Computed values

C4H7K3O12P2 [P-1] by hybrid DFT (HSE06) → calculated E_g 6.87 eV
Ra3CoN3 [P63/m] by hybrid DFT (HSE06) → calculated E_g 0.00 eV
RbLiHfF6 [P-31c] by DFT (r2SCAN) → calculated E_g 8.22 eV
Mg2MnSc2S6 [C2/m] by hybrid DFT (HSE06) → calculated E_g 2.30 eV
YRhH6 [R-3m] by hybrid DFT (HSE06) → calculated E_g 1.90 eV
Zr6NiGe2 [P-62m] by DFT (r2SCAN) → calculated E_g 0.00 eV
NaRuF5 [C2/c] by hybrid DFT (HSE06) → calculated E_g 2.77 eV
CsTlSiS3 [P-1] by hybrid DFT (HSE06) → calculated E_g 3.29 eV
ordered InSb0.5P0.5 [I-42d] by GW (G₀W₀@r²SCAN) → calculated E_g 0.72 eV
Zr2Ni2As3 [C2/m] by DFT (r2SCAN) → calculated E_g 0.00 eV
Mg2ScMoO6 [P1] by r²SCAN+U → calculated E_g 1.49 eV
IrSBr [Pmmn] by hybrid DFT (HSE06) → calculated E_g 1.12 eV